First-principles data

Q: What does GGA-PBEsol give for Zn2SnSiAs4 (I-42m, tetragonal) (+1.6% biaxial strain in the (001) plane, other dimensions held)?
A: The energy relative to the unstrained cell is 5.291 meV/atom and the mean in-plane stress, positive in tension is 2.235 GPa.

Task: estimate the GGA-PBEsol result for TaNi3 (Pm-3n, cubic).
Answer: density of states within about 0.2 eV of the Fermi level 0.901 states/eV per atom

Q: What does HSE give for Y2InS (R-3m, rhombohedral)?
A: The density of states within about 0.2 eV of the Fermi level is 0.391 states/eV per atom.

Task: estimate the GGA-PBEsol result for Al3AsSb2 (I-4m2, tetragonal) (-3.6% biaxial strain in the (001) plane).
Answer: theoretical smallest direct gap 0.859 eV

Task: estimate the PET-OMAD-S (machine-learned potential) result for Ta2TiV2N5 (P3m1, trigonal).
Answer: lowest optical phonon at the zone centre (negative if imaginary) 81.81 cm⁻¹

Q: What does PET-MAD-S 1.6 (machine-learned potential) give for Ba2LaAgF8 (I4/mmm)?
A: The elastic constant C44 is 20.31 GPa, the Poisson's ratio (Hill average) is 0.351, the longitudinal speed of sound in a polycrystal is 4.202 km/s, the transverse speed of sound in a polycrystal is 2.012 km/s and the elastic Debye temperature is 257.6 K.

Q: What does GGA-PBEsol give for TiAl3-type TaPd3?
A: The resistivity at 300 K is 10 μΩ cm.

Task: estimate the GGA-PBEsol result for Ta3Nb2N5 (P-6m2, hexagonal).
Answer: density of states within about 0.2 eV of the Fermi level 0.075 states/eV per atom, shear modulus (Hill average) 245.8 GPa, Young's modulus (Hill average) 598.5 GPa, elastic constant C11 646.4 GPa, elastic constant C12 217.8 GPa and elastic constant C13 154.6 GPa

Task: estimate the GGA-PBEsol result for Ti5Ga (Cmmm, orthorhombic) (+1% uniaxial strain along [001]).
Answer: theoretical band gap 0.0 eV

Q: What does GGA-PBEsol give for VW3 (P4/mmm)?
A: The volume is 15 Å³ per atom.

Task: estimate the r²SCAN result for In4As2NP (Cm).
Answer: formation energy -0.2 eV per atom

Q: What does r²SCAN give for MgZnSeTe (R3m, rhombohedral) (+0.8% biaxial strain in the (0001) plane)?
A: The strain normal to the (0001) plane is -0.557 %.